According to r2SCAN+rVV10, silver chromium thiophosphate (P2/c, monoclinic) has a rms displacement along one axis at 298 K (Ag) of 0.193 Å, a rms displacement along one axis at 298 K (Cr) of 0.094 Å, a rms displacement along one axis at 298 K (P) of 0.098 Å and a rms displacement along one axis at 298 K (S) of 0.113 Å.
According to r2SCAN and r2SCAN+rVV10, BaSb (P-6m2) has a refractive indices for light polarised (across c) of 2.554 and a refractive indices for light polarised (along c) of 4.166.
At the r2SCAN level, zinc aluminum sulfide (Zn$_3$Al$_2$S$_6$) (R3, rhombohedral) (remark: without LO-TO splitting) shows a highest zone-center phonon frequency of 441 cm-1.
According to r2SCAN, CdO (R3m) has a rms displacement along one axis at 298 K (Cd) of 0.130 Å and a rms displacement along one axis at 298 K (O) of 0.128 Å.
According to HSE06 + SOC, Ge$_7$Si$_{25}$ (P1, triclinic) has a undoped conductivity over relaxation time (best conducting, 600 K) of 0.00057 ×10¹⁸ per Ω m s, a undoped conductivity over relaxation time (best conducting, 900 K) of 0.029 ×10¹⁸ per Ω m s, a undoped conductivity over relaxation time (second, 600 K) of 0.00049 ×10¹⁸ per Ω m s, a undoped conductivity over relaxation time (second, 900 K) of 0.025 ×10¹⁸ per Ω m s, a undoped conductivity over relaxation time (third, 600 K) of 0.00033 ×10¹⁸ per Ω m s and a undoped conductivity over relaxation time (third, 900 K) of 0.018 ×10¹⁸ per Ω m s.
At the r2SCAN level, gold chromium selenide (AuCrSe$_4$) (P2/m, monoclinic) (600 K) shows a median speed (heat carriers along the worst direction) of 1.1 km/s and a median lifetime (heat carriers along the worst direction) of 24 ps.
At the r2SCAN + SOC level, hole carriers in barium zirconium tin oxide (Ba$_3$ZrSn$_2$O$_9$) (P$\bar{3}$m1, trigonal) shows a Seebeck coefficient at 300 K (doping 1e+18 per cm³) of 738 μV/K, a Seebeck coefficient at 300 K (doping 1e+19 per cm³) of 540 μV/K, a Seebeck coefficient at 300 K (doping 1e+20 per cm³) of 343 μV/K and a Seebeck coefficient at 300 K (doping 1e+21 per cm³) of 156 μV/K.
At the r2SCAN level, lanthanum nickel antimonide (LaNiSb) (P6$_3$/mmc, hexagonal) shows a percent change of axes for 1 percent of volume (a) of 0.24 and a percent change of axes for 1 percent of volume (c) of 0.53.